[RPBE + dilute-defect thermodynamics] Ni5Al3 in Cmmm, 0.2 at.% excess Ni, with the a axis shorter than b (remark: the same calculation in r2SCAN missed its lab check on diffusion in compounds): Ea^eff (V_Ni, a axis, 300 °C), formation + migration = 2.29 eV, Q_eff (E_f + Em) for diffusion via Ni interstitials, ∥ a, 300 °C = 3.76 eV